Sc₂IrAg (Fm3̄m) / TASK / DOS near EF (about ±0.2 eV) 0.502 states/eV per atom / mean Fermi speed 5.617 10⁵ m/s